Task: estimate the CCSD(T)//ωB97X-D3(BJ) result for the gas-phase dissociative electron attachment e⁻ + Mg(NMe2)2 → Mg(NMe2) + NMe2⁻ (remark: not checked against measurements).
Answer: thermochemical onset at 0 K 2.45 eV

Q: What does LC-ωPBE-D3(BJ)/SMD//B3LYP-D4 give for the aqueous cleavage of the Ge-O bond of Ge(OGeH3)2(OH)-OGeH3 (a cluster model of GeO2) by HCl (3 further explicit waters, etchant at 1 mol/L, its parts already together, associative path) (remark: this method missed its lab check; the change with temperature is unreliable)?
A: The log10 of the Eyring rate constant per bond (s⁻¹) at 80 °C and 1 M preassociated etchant is 7.1.

Task: estimate the RPBE on r2SCAN geometries result for Ir diffusion by exchange with a vacancy in TiN in Fm-3m (substituting for Ti, as a complex with a vacant Ti site) (remark: not checked against measurements).
Answer: solute–vacancy binding energy (positive = attractive) 0.39 eV

Q: What does rev-vdW-DF2//r2SCAN+rVV10 give for the removal of one surface atom as WF4(g) on W(100) slab, initially bare, with F surface coverage of 5.0 atoms per square nanometre (surface area of 0.80 nm² per cell) (remark: not checked against measurements; an upper bound; r2SCAN+rVV10's magnetism here may be an artefact)?
A: The energy cost of removal at the easiest site found, with any ligands abstracted from the surface is 7.76 eV.

Task: estimate the PBE0-D3(BJ)//ωB97X-D3(BJ) result for the gas-phase formation of Y(SiCl3)Cl2 and SiCl4 from YCl3 and Si2Cl6 by silylation (remark: not checked against measurements; the saddle lies below the separated products).
Answer: 298 K activation enthalpy for the singlet channel measured from the separated-reactant asymptote 49.6 kJ/mol

Task: estimate the r2SCAN+rVV10 result for a SiO2(0001) α-quartz slab, initially clean with siloxane termination, following replacement of oxygen by chlorine (3.5 O nm⁻², 2 Cl for each) (surface area of 1.44 nm² per cell) (remark: a rebuilt layer, which a real surface needn't reach).
Answer: shift of the vacuum level from the unmodified surface, relative to the potential deep in the slab -0.02 eV

Task: estimate the r2SCAN+rVV10 result for Si2Cl6/Si(111):Cl, with each top-layer Si bonded to a single Cl (adsorbed as the whole molecule, 0.87 per square nanometre).
Answer: net charge of the adsorbed species by Bader partitioning 0.01 e and adsorption-induced vacuum level shift 0.00 eV

Q: What does r²SCAN give for interfacial Ru replacing Cu in the CSL-matched θ-CuAl2/TiN (001)/(001) interface with Al-terminated θ-CuAl2 (Cu-site substitutional solute 2.2 Å off the interface plane, 1 solute per 0.72 nm², 1:4 surface-cell ratio, 0° in-plane rotation, TiN under 0.3% and 0.3% strain) (remark: not checked against measurements; an idealized interface, with no sites tried inside the TiN)?
A: The segregation energy relative to a substitutional site in bulk CuAl2 (negative = favorable segregation) is -0.92 eV.